DFT results

According to r2SCAN, NbMo (space group P4/nmm) has a volume of 16.7 Å³/atom.
At the r2SCAN level, Y4Co2Sn5 (space group C2/m) shows a volume of 23.6 Å³/atom.
At the r²SCAN+U level, MnAl2(PO4)2F2·5H2O (space group P-1) shows a volume of 9.4 Å³/atom.
At the r2SCAN level, LaFe2B6 (space group Immm) shows a volume of 9.4 Å³/atom.
At the r²SCAN+rVV10 level, SrSAt (space group C2/m) shows a volume of 36.8 Å³/atom.
At the r2SCAN level, YScZn6 (space group P4/mmm) shows a volume of 16.7 Å³/atom.
At the r²SCAN+rVV10 level, BaCaZnTe3 (space group Cmcm) shows a volume of 32.8 Å³/atom.
According to r2SCAN, YIrGe (space group P-62m) has a volume of 18.4 Å³/atom.
At the r2SCAN level, RhPt3In (space group Cmcm) shows a volume of 15.8 Å³/atom.
At the r²SCAN+U+rVV10 level, TlSrCrCl6 (space group P-31c) shows a volume of 29.3 Å³/atom.
According to r2SCAN, Pd9AuIn2 (space group P4/mmm) has a volume of 15.8 Å³/atom.
According to r2SCAN, YHf3Pd12 (space group P4/mmm) has a volume of 16.1 Å³/atom.